DFT results

OFR2 predicts that AgAuCu3In (P-3m1) (P-3m1 order with 100% unlike pairs) has a density of states within about 0.4 eV of the Fermi level of 0.301 states/eV per atom.
MACE-MPA-0 (machine-learned potential) gives Gd$_{2}$BaSe$_{3}$ (C2/m) (under biaxial strain of +0.8% in the (100) plane) a volume of 29 Å³ per atom.
r2SCAN+D3(BJ) predicts that Sn$_{3}$VSe$_{8}$ (P-3m1) (remark: doubtful: it includes the strain energy of another functional's geometry) has an energy of formation of -0.5 eV per atom.
HSE06 predicts that C40 TiSi2 (P6222) (+0.5% uniaxial strain along [1-100]) has a density of states within about 0.2 eV of the Fermi level of 0.307 states/eV per atom, an energy relative to the unstrained cell of 0.343 meV/atom and a uniaxial stress, positive in tension of 1.615 GPa.